Simulation summary

compound	case	theory	remark	initial-state contribution to the O 1s binding energy shift from the average over O atoms in the defect-free film [eV]	defect-induced initial-state shift in the O 1s binding energy of the same atom [eV]
amorphous In-Ga-Zn oxide (In:Ga:Zn = 3:1:2)	O atom (bonded to 2 In and 2 Zn; 3.43 Å from the defect) at interstitial H (charge -1; as a hydroxyl; nearest metals Ga at 2.4 Å, In at 2.6 Å, In at 2.7 Å, Zn at 3.3 Å and In at 3.6 Å)	DFT (r2SCAN)	not checked against measurements; a learned potential made the glass; it may ionize in a larger cell; metals trap two of the electrons, and in HSE06 such forms are almost never as stable as charge +1; without the cell's charged background, about 0.2 eV higher per unit of positive charge; with the core hole its sign may differ	0.04	0.05
amorphous InGaZnO4 generated with a cooling rate of 270 K/ps	O atom (bonded to 1 In, 1 Ga and 2 Zn; 3.76 Å from the defect) at an O vacancy holding one H (charge +1; as H on metal; the missing O was bonded to 2 In and 1 Ga; nearest metals Ga at 1.9 Å, In at 2.1 Å, In at 2.5 Å, Ga at 3.5 Å and In at 3.5 Å)	DFT (r2SCAN)	not checked against measurements; a learned potential made the glass; without the cell's charged background, about 0.2 eV higher per unit of positive charge; with the core hole its sign may differ	0.69	0.06
amorphous multicomponent oxide with In, Ga and Zn cations in a mole ratio of 1:1:4	O atom (bonded to 1 In and 3 Zn; 3.93 Å from the defect) at an O vacancy holding two H (charge 0; as two H on metals; the missing O was bonded to 2 Ga and 1 Zn; nearest metals Zn at 1.9 Å, Ga at 1.9 Å, Ga at 2.1 Å, Ga at 3.0 Å and Ga at 3.1 Å)	DFT (r2SCAN)	not checked against measurements; a learned potential made the glass; includes a lasting rearrangement of the glass; with the core hole its sign may differ	-0.04	0.08
amorphous GaZnO_x (Ga/Zn = 2/1)	O atom (bonded to 2 Ga and 1 Zn; 3.79 Å from the defect) at an O vacancy holding one H (charge -1; as H on metal; the missing O was bonded to 2 Ga and 1 Zn; nearest metals Ga at 1.4 Å, Zn at 1.5 Å, Ga at 2.1 Å, Zn at 3.1 Å and Ga at 3.3 Å)	DFT (r2SCAN)	not checked against measurements; a learned potential made the glass; metals trap two of the electrons, and in HSE06 such forms are almost never as stable as charge +1; without the cell's charged background, about 0.2 eV higher per unit of positive charge; with the core hole its sign may differ	-0.56	-0.06
amorphous-phase In2O3	O atom (bonded to 4 In; 3.53 Å from the defect) at interstitial H (charge -1; as H on metal; nearest metals In at 1.9 Å, In at 2.0 Å, In at 2.9 Å, In at 3.0 Å and In at 3.2 Å)	DFT (r2SCAN)	not checked against measurements; a learned potential made the glass; usually not the lowest form at this charge; without the cell's charged background, about 0.2 eV higher per unit of positive charge; with the core hole its sign may differ	-0.30	-0.09
amorphous InZnO_x (In/Zn = 2/1)	O atom (neighbours Zn at 1.92 Å (which has 4 O), In at 2.04 Å (5 O), In at 2.09 Å (5 O); 3.88 Å from the defect) at an O vacancy holding one H (charge +1; as H on metal; the missing O was bonded to 3 In and 1 Zn; nearest metals Zn at 2.2 Å, In at 2.2 Å, In at 2.3 Å, In at 2.3 Å and Zn at 3.4 Å)	DFT (r2SCAN)	not checked against measurements; a learned potential made the glass; without the cell's charged background, about 0.2 eV higher per unit of positive charge; with the core hole its sign may differ	-0.38	-0.68
amorphous multicomponent oxide with In, Ga and Zn cations in a mole ratio of 1:4:1	O atom (bonded to 2 In and 2 Ga; 2.50 Å from the defect) at an O vacancy holding one H (charge -1; as H on metal; the missing O was bonded to 1 In and 2 Ga; nearest metals Ga at 1.7 Å, In at 1.8 Å, Ga at 2.3 Å, Ga at 3.2 Å and Ga at 3.3 Å)	DFT (r2SCAN)	not checked against measurements; a learned potential made the glass; metals trap two of the electrons, and in HSE06 such forms are almost never as stable as charge +1; without the cell's charged background, about 0.2 eV higher per unit of positive charge; with the core hole its sign may differ	-0.15	0.10
amorphous In-Ga-Zn oxide (In:Ga:Zn = 4:2:3)	O atom (bonded to 1 In and 2 Ga; 2.92 Å from the defect) at interstitial H (charge +1; as a hydroxyl; nearest metals Zn at 2.5 Å, In at 2.6 Å, Ga at 2.6 Å, In at 3.3 Å and Ga at 3.4 Å)	DFT (r2SCAN)	not checked against measurements; a learned potential made the glass; includes a lasting rearrangement of the glass; without the cell's charged background, about 0.2 eV higher per unit of positive charge; with the core hole its sign may differ	0.26	0.27
amorphous InZnO_x (In/Zn = 5/1)	O atom (bonded to 2 In and 2 Zn; 3.80 Å from the defect) at an O vacancy holding one H (charge +1; as H on metal; the missing O was bonded to 3 In and 1 Zn; nearest metals In at 2.0 Å, Zn at 2.5 Å, In at 2.6 Å, In at 2.8 Å and In at 3.0 Å)	DFT (r2SCAN)	not checked against measurements; a learned potential made the glass; without the cell's charged background, about 0.2 eV higher per unit of positive charge; with the core hole its sign may differ	0.39	0.06
amorphous multicomponent oxide with In, Ga and Zn cations in a mole ratio of 1:2:1	O atom (bonded to 1 In and 2 Ga; 3.36 Å from the defect) at an O vacancy (charge 0; the missing O was bonded to 3 Ga; nearest metals Ga at 1.5 Å, Ga at 1.7 Å, Ga at 2.6 Å, Ga at 3.4 Å and Zn at 3.4 Å)	DFT (r2SCAN)	not checked against measurements; a learned potential made the glass; with the core hole its sign may differ	0.23	0.21
amorphous In-Ga oxide (In:Ga = 1:1)	O atom (bonded to 2 In and 1 Ga; 3.51 Å from the defect) at an O vacancy (charge +2; the missing O was bonded to 2 In and 1 Ga; nearest metals In at 2.2 Å, In at 2.4 Å, Ga at 2.8 Å, Ga at 3.1 Å and Ga at 3.4 Å)	DFT (r2SCAN)	not checked against measurements; a learned potential made the glass; includes a lasting rearrangement of the glass; without the cell's charged background, about 0.2 eV higher per unit of positive charge; with the core hole its sign may differ	0.20	0.19
amorphous GaZnO_x (Ga/Zn = 1/1)	O atom (bonded to 2 Ga and 2 Zn; 3.61 Å from the defect) at an O vacancy (charge +2; the missing O was bonded to 2 Ga and 2 Zn; nearest metals Ga at 2.5 Å, Zn at 2.6 Å, Zn at 3.0 Å, Ga at 3.1 Å and Zn at 3.1 Å)	DFT (r2SCAN)	not checked against measurements; a learned potential made the glass; without the cell's charged background, about 0.2 eV higher per unit of positive charge; with the core hole its sign may differ	0.31	0.21